DFT results

| formula | symmetry | case | functional | remark | result |
|---|---|---|---|---|---|
| Pt2Pd3Cu | P4/mmm | - | r2SCAN+SOC | - | DOS near EF (about ±0.4 eV) 1.201 states/eV per atom |
| MgHgSn2As3P | P1 | +0.75% biaxial strain in the (001) plane | r²SCAN | without LO-TO splitting | highest phonon wavenumber at q = 0 (without LO–TO splitting) 338 cm⁻¹ |